Simulation summary

- Ga₃Al₂P₃Sb₂ (R3m): PET-OMAD-S (machine-learned potential) formation energy from the elements -0.3 eV/atom
- Pb₇Se₄Te₃ (Cm), sulfur substitutional on selenium (site 4 of 4), 1/12 substitution: GGA-PBEsol a 7.632 angstrom, cell parameter along the b axis 4.411 angstrom, c lattice constant 25.35 angstrom, mean dopant–neighbour distance over the 6 closest atoms 3.002 angstrom, relative change in volume per atom -0.440 %
- Mg₆Zn₃HgS₂Te₈ (Cm): PET-MAD-S 1.6+D3(BJ) (machine-learned potential) V/N 30 Å3/atom
- InBi (P4/nmm), Sn substituting for Bi, 1 in 16: HSE06 hybrid DFT N(E) within ~0.4 eV of EF 0.287 states/eV per atom